First-principles data

Calculations on the (100) 180° DW in polar Pca21-phase ZrO2 (with the tetragonal pattern kept and the polar layers shifted by half a cell, at +1% biaxial strain across the polar axis) with LDA on r2SCAN+rVV10 geometries (remark: not checked against measurements) yield a DW energy of 405.3 mJ/m² and an Em of the whole wall for one step, with O retained in its cation tetrahedron of 23.1 mJ/m².
Calculations on the 180° domain wall on the (10-10) plane in wurtzite ZnS (the zigzag inversion boundary IDB*, at -2% biaxial strain across the polar axis) with r2SCAN+rVV10 (remark: not checked against measurements) yield a DW energy of 199.2 mJ/m², an Ea for one-step motion of the whole domain wall, per unit area of 294.3 mJ/m², a critical field for barrierless motion of the entire domain wall at 0 K of 28 MV/cm and a polarization difference across the domain wall of 136.1 μC/cm2.
Calculations on the 180° domain wall on (10-10) in wurtzite ZnO (the zigzag inversion boundary IDB*, at -1% biaxial strain across the polar axis) with DFT-PBEsol (remark: not checked against measurements) yield a DW energy of 172.3 mJ/m², an Ea for one-step motion of the whole domain wall, per unit area of 264.2 mJ/m² and a polarization difference across the domain wall of 179.2 μC/cm2.
With HSE06 on r2SCAN+rVV10 geometries, we obtain for the 180° domain wall on the (21-30) plane in wurtzite CuI (an IDB* with a kink every 2½ cells, whose step moves those kinks) (remark: not checked against measurements; a lower form on the path isn't counted) a DW energy of 88.3 mJ/m² and an Ea for one-step motion of the whole domain wall, per unit area of 28.8 mJ/m².
Calculations on the (110) 180° DW in polar Pca21-phase HfO2 (a twin that exchanges a and b, by the operation (b,a,-c)) with DFT-PBEsol (remark: not checked against measurements) yield a DW energy of 520.8 mJ/m², an Em of the whole wall for one step, with O retained in its cation tetrahedron of 110.1 mJ/m² and a change in polarization across the wall, with oxygen staying in its cation tetrahedron of 108.7 μC/cm2.
Calculations on the (011)-oriented head-to-tail 90° domain wall in the Pca21 phase of Hf0.75Zr0.25O2 (a twin that exchanges b and c, by the operation (-a,c,b), cations ordered with one Zr in each 12-atom cell) with r2SCAN+rVV10 (remark: not checked against measurements) yield a DW energy of 631.2 mJ/m², an Em of the whole wall for one step, with O retained in its cation tetrahedron of 95.3 mJ/m², a change in polarization across the wall, with oxygen staying in its cation tetrahedron of 76.6 μC/cm2 and an excess length normal to the domain wall of 6 pm.
Calculations on the 180° domain wall on (21-30) in wurtzite MgS (an IDB* with a kink every 2½ cells, whose step moves those kinks, at +3% biaxial strain across the polar axis) with r2SCAN+rVV10 (remark: not checked against measurements) yield a DW energy of 76.3 mJ/m², an Ea for one-step motion of the whole domain wall, per unit area of 43.7 mJ/m², a critical field for barrierless motion of the entire domain wall at 0 K of 14 MV/cm and a polarization difference across the domain wall of 94.7 μC/cm2.
Calculations on the 180° domain wall on the (31-40) plane in wurtzite GaN (an IDB* with a kink every 3½ cells, whose step moves those kinks, at -1% biaxial strain across the polar axis) with HSE06 on r2SCAN+rVV10 geometries (remark: not checked against measurements) yield a DW energy of 366.3 mJ/m² and an Ea for one-step motion of the whole domain wall, per unit area of 165.6 mJ/m².